LuNbO₄ (lutetium niobate) in Cmmm
functional: GGA-PBE
reciprocal of the direction-averaged inverse hole effective mass: 3.462 m₀

CsRbSnI₆ in F4̄3m
functional: optB88-vdW
E_form: -1.44 eV/atom